Computed values

Crystal, Space group, Functional, Result, measured
monoclinic Ca₃GaN₃, P2₁/c, r²SCAN, density 3.78 g/cm³; energy above competing phases 41 meV/atom; cohesive energy 4.27 eV/atom, -
α-gold monoselenide, -, optB86b-vdW, density 9.71 g/cm³; energy above competing phases -21 meV/atom; states at Fermi level 0.14 per eV per atom, -
Sc3Hf4N8, C2/m, r²SCAN, density 8.77 g/cm³; energy above competing phases 79 meV/atom; cohesive energy 7.02 eV/atom; states at Fermi level 0.11 per eV per atom, -
tetragonal MgPd₅Te, P4/mmm, r²SCAN, density 9.56 g/cm³; energy above competing phases -46 meV/atom; cohesive energy 3.96 eV/atom; states at Fermi level 0.31 per eV per atom, -
hexagonal SmTaN₂, P6₃/mmc, r²SCAN, density 11.82 g/cm³; energy above competing phases 76 meV/atom; states at Fermi level 0.06 per eV per atom, -
aluminium arsenide, -, GGA-PBEsol, density 3.70 g/cm³; energy above competing phases -437 meV/atom, "density = 3.76 g/cm³ (cubic, 300 K)"
SnTe2, P-3m1, r²SCAN, density 6.02 g/cm³; energy above competing phases 48 meV/atom; cohesive energy 2.73 eV/atom; states at Fermi level 0.30 per eV per atom, -
trigonal Li₂CoO₂F, P3̄m1, r2SCAN+U, density 4.31 g/cm³; energy above competing phases 0 meV/atom, -
orthorhombic La₃GaGe₃, Imm2, r²SCAN, density 6.54 g/cm³; energy above competing phases 30 meV/atom; cohesive energy 4.63 eV/atom; states at Fermi level 0.49 per eV per atom, -
Ga2AlTe3, C2/m, r2SCAN+rVV10, density 4.92 g/cm³; energy above competing phases 0 meV/atom; cohesive energy 3.32 eV/atom, -
trigonal Mg₃BiSb, P3m1, r2SCAN+rVV10, density 5.02 g/cm³; energy above competing phases 6 meV/atom; cohesive energy 2.55 eV/atom, -
rhombohedral BaCu₄As₂, R3̄m, r2SCAN+rVV10, density 7.30 g/cm³; energy above competing phases 47 meV/atom; cohesive energy 3.96 eV/atom; states at Fermi level 0.24 per eV per atom, -